First-principles data

SiN:H (amorphous, H content 20 at.%, model Si44N62H26), reaction Si-N + H2 → Si-H + H-N of one molecule with one Si-N bond, at the top of the reaction barrier for one typical 1.71 Å bond, first shell of the attacked Si: 4 N, of the leaving N: 3 Si at 117° and 126° to the bond
functional: r2SCAN+rVV10
remark: the glass is a bond-switching model; the attacked bond doesn't fully break
Bader atomic charge Q of the attacked silicon centre: 3.08 e
leaving N Bader charge: -2.15 e
QTAIM charge of the molecule's attacking H atom: -0.60 e
atoms-in-molecules (AIM) net charge of the transferred hydrogen: 0.41 e

monoclinic HfO2, point defect Ni_Hf, charge -1, spin 1/2, about C1 symmetry, nucleus: O with 1 Ni at 2.02 Å and 3 Hf at 2.16 to 2.26 Å, 2.02 Å from the atom with the most spin
functional: r2SCAN on HSE06 geometries
remark: the ground state is unsure
nuclear quadrupole coupling constant of ¹⁷O: -3.93 MHz
spin density integrated over the atom's Voronoi cell: -0.033 electrons

amorphous-phase Ga2O3, O atom (bonded to 3 Ga; 2.60 Å from the defect) at an O vacancy (charge +2; the missing O was bonded to 3 Ga; nearest metals Ga at 2.0 Å, Ga at 2.1 Å, Ga at 2.7 Å, Ga at 3.0 Å and Ga at 3.0 Å)
functional: HSE06 on r2SCAN geometries
remark: such values missed their lab check; a learned potential made the glass
nuclear quadrupole coupling constant C_Q of ¹⁷O: 4.45 MHz

clean Ru(0001) surface, O atom (in O3Ru; bonded to Ru, and to Ru of the surface) of the adsorbed product of the step RuO4 → RuO3* + O*, adsorption density 0.99 nm⁻²
functional: r2SCAN on r2SCAN+rVV10 geometries
remark: the product may have lower forms
ground-state Bader charge of O: -0.78 e
Bader charge of O with the core hole (hole charge included): -0.61 e
adsorbate's uptake of Bader electrons in response to core ionisation (overstates the charge transfer): 0.88

a-In-Zn-O (cation ratio In:Zn = 1:1), O atom (bonded to 4 Zn; 3.68 Å from the defect) at interstitial H (charge +1; as a hydroxyl; nearest metals Zn at 2.4 Å, In at 2.5 Å, Zn at 2.6 Å, In at 2.7 Å and Zn at 2.7 Å)
functional: r²SCAN
remark: such values missed their lab check; a learned potential made the glass; includes a lasting rearrangement of the glass
nuclear quadrupole coupling constant C_Q of ¹⁷O: 2.44 MHz
asymmetry η_Q of the quadrupole coupling tensor: 0.34

SiClCH3* → CH3* + SiCl* on Ni/Si-terminated NiSi(111)
functional: harmonic transition-state theory on r2SCAN+rVV10//rev-vdW-DF2
remark: the same calculation in rev-vdW-DF2 missed its lab check on barriers
log10(k_f/s⁻¹) at 200 °C: 2.4
log10(k_f/s⁻¹) at 300 °C: 4.1
log10(k_f/s⁻¹) at 400 °C: 5.3
300 °C reverse rate constant per site at unit coverages, log10(k/s⁻¹): -4.5

Sc-doped wurtzite GaN with Sc on 16.7% of cation sites, (0001) film, biaxial strain ε = -1%, one Ga40Sc8N48 quasirandom cell, no domain walls
functional: r2SCAN+rVV10
remark: not checked against measurements
e33: 0.98 C m⁻²
e31: -0.56 C m⁻²
e15: -0.35 C m⁻²
effective e31 of a clamped film: -0.92 C m⁻²

polar orthorhombic (Pca21) Hf0.5Zr0.5O2 with B on 6.25% of the cation sites and compensating vacancies on 1.56% of the O sites, stress-free, one quasi-random Hf15Zr15B2O63 cell, single domain, axis 1 the long one and 3 along the polarization as counted from fluorite
functional: r²SCAN
remark: not checked against measurements
clamped-film piezoelectric coefficient d33,f along c: -3.13 pm/V

rutile GeO2 [P4_2/mnm], point defect Si_Ge, charge state q = 0
functional: r²SCAN
Si-O bond length (4 nearest O atoms): 1.80 Å
Si–O bond-stretching stiffness for each of the 4 O atoms closest to Si: 5.2 eV/Å²
5th to 6th shortest Si–O interatomic distance: 1.85 Å
Si–O stretching force constant for the 5th to 6th nearest O atoms: 1.3 eV/Å²

otherwise H-covered 4H-SiC(000-1) with bilayer steps, reaction C2H2(g) → C2H2* (addition to dangling bonds; one C atom bonds to the bare site) at a bare Si atom at a step's edge, a neighbouring Si bears H, 2.62 nm² cell
functional: HSE06-D3(BJ)//r2SCAN+rVV10
remark: not checked against measurements
adsorption energy before reaction (negative if bound): -0.30 eV
reaction energy relative to the separated reactants: -1.37 eV

wurtzite GaN, point defect Ge_Ga
functional: DD-RSH-CAM
remark: this method missed its lab check
most positive thermodynamically stable charge state: 1 e
lowest stable defect charge state: 0.00 e

quartz (SiO2) [P3_221], Sn_Si-V_O complex, net spin moment: 1 μB for charge +1, 0 μB for charge 0
functional: DD-r2SCAN
remark: one charge is never the lowest (negative U)
mass-weighted displacement ΔQ between charge states +1 and 0: 10.58 amu^½ Å
maximum displacement of any atom between the q = +1 and q = 0 geometries: 1.45 Å